DFT results

At the TASK on r2SCAN+rVV10 geometries level, technetium-doped 2H-MoTe2 (P63/mmc) at a doping level of 5.4×10²⁰ atoms/cm³ (4.17% Mo-site substitution) (bulk layered host, neutral dopants in periodic supercell geometry, lattice held at undoped r2SCAN+rVV10 values, site sym. mm2, w/o SOC) (remark: not checked against measurements; another form is close in energy, and other methods may prefer it) shows a technetium character of the conduction band edge of 7.9 % and a conduction-band-edge spin splitting ΔEc (minority − majority) of 0.045 eV.